Simulation summary

Q: What does r2SCAN meta-GGA give for Sr8PtIn2 (C2/m)?
A: The average net Bader charge per Sr atom is 1.09 e, the average net Bader charge per Pt atom is -3.13 e and the average net Bader charge per In atom is -2.78 e.

Task: estimate the r2SCAN meta-GGA result for Sc4Cu3In (R-3m).
Answer: average net Bader charge per Sc atom 1.47 e, average net Bader charge per Cu atom -1.51 e and average net Bader charge per In atom -1.37 e